{"formula": "HfO2 (011) (Pbca) on cubic Rb2Se (111)", "xc": "r2SCAN+rVV10 with HSE06 band edges", "valence offset (film less substrate) [eV]": -2.09, "conduction offset (film less substrate) [eV]": 1.29}
{"formula": "cubic YN (100) on rhombohedral Al2O3 (0001), fit 2", "xc": "r2SCAN+rVV10 with HSE06 band edges", "valence offset (film less substrate) [eV]": 3.86, "conduction offset (film less substrate) [eV]": -3.27}
{"formula": "orthorhombic CaBr2 (100) on zircon-type HfSiO4 (101), fit 2", "xc": "r2SCAN+rVV10 with HSE06 band edges", "valence offset (film less substrate) [eV]": 2.05, "conduction offset (film less substrate) [eV]": 0.642}
{"formula": "fluorite-type NiSi2 (111) on rhombohedral AlF3 (10-11)", "xc": "r2SCAN+rVV10", "remark": "this method failed a lab check: work of separation", "work of separation [J/m²]": 0.379}
{"formula": "P213 CoSi(100) on Pbam PbZrO3(001)", "xc": "r2SCAN+rVV10 with HSE06 band edges", "remark": "this method failed a lab check: a barrier's change between two metals on one substrate", "electron barrier [eV]": 0.923, "hole barrier [eV]": 2.61}
{"formula": "anti-bixbyite Mg3P2 (100) on tetragonal BaTiO3 (100)", "xc": "r2SCAN+rVV10 with HSE06 band edges", "valence offset (film less substrate) [eV]": 2.76, "conduction offset (film less substrate) [eV]": 1.71}
{"formula": "Ccce AuSn4(010) on P4/nmm BaZrN2(001)", "xc": "r2SCAN+rVV10", "remark": "this method failed a lab check: work of separation", "work of separation [J/m²]": 0.757}
{"formula": "cubic SrF2 (110) on rhombohedral BaTiO3 (11-20)", "xc": "r2SCAN+rVV10", "work of separation [J/m²]": 0.885, "shortest distance across [Å]": 2.40, "interface dipole [eV]": -1.40}